Calculated properties

otherwise H-passivated (110) surface of Si, band of the Si-H stretch of SiH bonded to Ge and two Si (one mode per cell) beside the reacting site before the step Si2H6(g) → Si2H5* + H* (at two bonded surface atoms (bare Si and bare Ge)), 1.3 nm² cell; r2SCAN+rVV10 (remark: not checked against measurements); IIR per cell (E ⊥ surface): 10 km/mol
MgZnSe2 (magnesium zinc selenide) (P-4m2), scandium at the zinc position, an ordered alloy; DD-RSH-CAM (remark: this method missed its lab check on levels); E_ZPL (hole capture, initial charge 0): 3.27 eV; structural relaxation energy after a defect of charge 0 captures a hole: 0.33 eV; average vibrational quantum for hole capture by a center of charge 0: 30 meV; lower bound on the Huang–Rhys factor S for hole capture in charge state 0: 11.0; ΔEb (classical, nonradiative hole capture, q = 0): 6.48 eV; peak emission energy Eem for hole capture at charge 0 (if radiative): 2.94 eV
gaseous ZnHPh, name: hydrido(phenyl)zinc; binary-encounter-Bethe (BEB) theory on G0W0 levels//ωB97X-D3(BJ) (remark: not checked against measurements); energy of the electron-impact ionisation cross-section maximum: 74 eV
4H-SiC, nitrogen at the carbon position paired with a carbon monovacancy, on the hexagonal site of C and the quasi-cubic site of C, net spin 0 μB at charge +3 and 1 μB at charge +2, in a metastable form at charge +2; DD-r2SCAN + one-dimensional multiphonon theory with HSE06 coupling (remark: the pair isn't bound at some charges; from an extrapolated curve; other routes probably dominate; such values missed their lab check badly, and real capture can be far faster); direct nonradiative multiphonon electron capture cross section at T = 300 K, initial charge state +3: 1.4e-23 cm²
m-ZrO2, hafnium at the zirconium position paired with magnesium at the zirconium position, charge -1, spin 1/2, about C1 symmetry, nucleus: Zr with 7 O at 2.03 to 2.25 Å, 2.2 Å from the atom with the most spin; HSE06 (remark: this charge is never the stable one; the isotropic part is numerically unsure by about 3 MHz; the isotropic part lacks core polarization); isotropic hyperfine parameter a for zirconium-91: 11.3 MHz
lone Cu adatom on the Sb-alloyed Ta(110) surface, with Sb in 25% of top-layer sites; r2SCAN+rVV10 (remark: this method missed its lab check on metal adatoms; the added element's arrangement is assumed; one such structure, met by chance); adsorption energy from the isolated gas-phase atom, surface-incorporated or rearranged configuration: -4.259 eV
(111) surface of MgO, hydroxylated with 13.1 bridging OH per nm², band of the Mo-O stretch of O bonded to three Mg and Mo (mixed with the symmetric Mg-O stretch of O bonded to three Mg and Mo; skeletal bend at Mg bonded to six O; one mode per cell) at the reacting site after the step O-H* + MoO2Cl2 → O-MoO2Cl* + HCl, 0.9 nm² cell; PBEsol (remark: the product may have lower forms); avg. bond length (stretching bonds): 1.847 angstrom
ZnO (zinc oxide), technetium at the zinc position, charge +2, spin 1/2, about Cs symmetry, nucleus: O with 1 Tc at 1.84 Å and 3 Zn at 2.08 to 2.19 Å, 1.84 Å from the atom with the most spin; r2SCAN on HSE06 geometries (remark: the ground state is unsure; in a test radical the isotropic part was over 25% off the all-electron value); isotropic ¹⁷O HFCC: -12.6 MHz; electron–nuclear dipolar coupling constant T for ¹⁷O (A∥ = A_iso + 2T): -14.8 MHz
InGaZnO4 (indium gallium zinc oxide) (P2/m), nitrogen at the oxygen position paired with tin at the gallium position, with its cations ordered, on the O site with 2 Ga + 2 Zn neighbours at a mean 2.03 Å, net spin 1 μB at charge +1 and 0 μB at charge 0, in a metastable form at charge 0; DD-r2SCAN (remark: such values missed their lab check); reorganisation energy λ for q = +1, starting at the q = 0 equilibrium geometry: 1.11 eV; Huang–Rhys factor S for relaxation in charge state +1 from the geometry of charge state 0: 38; effective vibrational quantum ħΩ at charge +1 along the generalized coordinate Q between charge states +1 and 0: 25 meV; reorganisation energy λ for q = 0, starting at the q = +1 equilibrium geometry: 1.24 eV; Huang–Rhys factor S for relaxation in charge state 0 from the geometry of charge state +1: 38; effective vibrational quantum ħΩ at charge 0 along the generalized coordinate Q between charge states +1 and 0: 29 meV
gaseous IrMe(CO)4, name: tetracarbonyl(methyl)iridium; G0W0@ωB97X-D3(BJ)//ωB97X-D3(BJ) (remark: not checked against measurements); binding energy of occupied level 7, counted from the highest, with levels of like energy grouped: 16.6 eV; binding energy of occupied level 8, counted from the highest, with levels of like energy grouped: 16.6 eV; binding energy of occupied level 9, counted from the highest, with levels of like energy grouped: 17.2 eV; binding energy of occupied level 10, counted from the highest, with levels of like energy grouped: 19.2 eV; binding energy of occupied level 11, counted from the highest, with levels of like energy grouped: 19.8 eV; binding energy of occupied level 12, counted from the highest, with levels of like energy grouped: 22.0 eV
Rh(CH2CHCH2)2 adsorbed on Rh(111) with an N precoverage of 3.8 nm⁻², 1.57 nm² cell; rev-vdW-DF2 (remark: this method missed its lab check on clean surfaces; the clean surface was searched harder than the layer; the clean surface's cell may differ in width); ΔΔE_ads vs. clean surface (positive = weaker binding): 0.20 eV
bixbyite In2O3 (Ia-3), P on O's site, charge +2, spin 1/2, about C1 symmetry, nucleus: O with 4 In at 2.13 to 2.24 Å, 3.55 Å from the atom with the most spin; r2SCAN on HSE06 geometries (remark: this charge is never the stable one; in a test radical the isotropic part was over 25% off the all-electron value); isotropic ¹⁷O HFCC: -11.4 MHz; electron–nuclear dipolar coupling constant T for ¹⁷O (A∥ = A_iso + 2T): -5.60 MHz